| Formula | System | Functional | Remark | Result |
|---|---|---|---|---|
| amorphous indium gallium zinc oxide with an atomic ratio of In:Ga:Zn = 5:1:6 | Zn atom (bonded to 5 O at 1.98 to 2.21 Å), defect-free, melt-quenched sample 5 | HSE06 on r²SCAN geometries | such values missed their lab check; a learned potential made the glass | ⁶⁷Zn NQCC (C_Q) -18.9 MHz |
| amorphous indium gallium zinc oxide with an atomic ratio of In:Ga:Zn = 1:3:6 | Zn atom (bonded to 4 O; 3.61 Å from the defect) at an O vacancy holding one H (charge -1; as H on metal; the missing O was bonded to 1 Ga and 3 Zn; nearest metals Ga at 1.8 Å, Zn at 2.0 Å, Zn at 2.0 Å, Zn at 2.6 Å and In at 3.3 Å) | LAK on r²SCAN geometries | such values missed their lab check; a learned potential made the glass; it may ionize in a larger cell; metals trap two of the electrons, and in HSE06 such forms are almost never as stable as charge +1 | ⁶⁷Zn NQCC (C_Q) 22.8 MHz |
| amorphous indium gallium zinc oxide with an atomic ratio of In:Ga:Zn = 1:4:1 | Zn atom (neighbours O at 2.00, 2.02, 2.04 and 2.17 Å; H at 1.67 Å; nearest metal Ga at 2.89 Å; 1.67 Å from the defect) at interstitial H (charge -1; as H on metal; nearest metals Zn at 1.7 Å, In at 1.8 Å, Ga at 2.8 Å, Ga at 2.9 Å and Ga at 3.4 Å) | DFT (r2SCAN) | such values missed their lab check; a learned potential made the glass; usually not the lowest form at this charge; the sign means little, as η is near 1 | ⁶⁷Zn NQCC (C_Q) 15.3 MHz; electric field gradient asymmetry parameter 0.97 |
| amorphous Ga-Zn oxide (Ga:Zn = 2:1) | Zn atom (bonded to 4 O; 2.34 Å from the defect) at interstitial H (charge -1; as a hydroxyl; nearest metals Zn at 2.3 Å, Ga at 2.4 Å, Ga at 2.5 Å, Ga at 2.7 Å and Ga at 2.8 Å) | DFT (r2SCAN) | such values missed their lab check; a learned potential made the glass; metals trap two of the electrons; includes a lasting rearrangement of the glass | ⁶⁷Zn NQCC (C_Q) -16.4 MHz; electric field gradient asymmetry parameter 0.36 |
| amorphous indium gallium zinc oxide with an atomic ratio of In:Ga:Zn = 3:1:1 | Zn atom (bonded to 4 O; 3.26 Å from the defect) at interstitial H (charge -1; as a hydroxyl; nearest metals Ga at 2.5 Å, In at 2.6 Å, In at 2.7 Å, Zn at 2.8 Å and In at 2.8 Å) | DFT (r2SCAN) | such values missed their lab check; a learned potential made the glass; it may ionize in a larger cell; metals trap two of the electrons, and in HSE06 such forms are almost never as stable as charge +1 | ⁶⁷Zn NQCC (C_Q) -26.7 MHz; electric field gradient asymmetry parameter 0.70 |
| amorphous oxide of Ga and Zn in the atomic ratio 1:1 | Zn atom (bonded to 3 O and 1 H; to 4 O without the defect; 1.94 Å from the defect) at an O vacancy holding one H (charge +1; as H on metal; the missing O was bonded to 2 Ga and 1 Zn; nearest metals Ga at 1.8 Å, Zn at 2.1 Å, Ga at 2.8 Å, Zn at 2.9 Å and Ga at 3.2 Å) | DFT (r2SCAN) | such values missed their lab check; a learned potential made the glass | ⁶⁷Zn NQCC (C_Q) 36.0 MHz; electric field gradient asymmetry parameter 0.37 |
| amorphous InGaZnO4 cooled from the melt at 3 K/ps | Zn atom (bonded to 5 O at 1.96 to 2.25 Å), defect-free, melt-quenched sample 6 | HSE06 on r²SCAN geometries | such values missed their lab check; a learned potential made the glass | ⁶⁷Zn NQCC (C_Q) 11.4 MHz |
| amorphous oxide of In and Zn in the atomic ratio 1:2 | Zn atom (bonded to 4 O; to 3 O without the defect; 3.69 Å from the defect) at an O vacancy holding one H (charge +1; as H on metal; the missing O was bonded to 2 In and 1 Zn; nearest metals Zn at 1.8 Å, In at 2.0 Å, In at 2.3 Å, In at 3.2 Å and Zn at 3.5 Å) | LAK on r²SCAN geometries | such values missed their lab check; a learned potential made the glass | ⁶⁷Zn NQCC (C_Q) 44.6 MHz |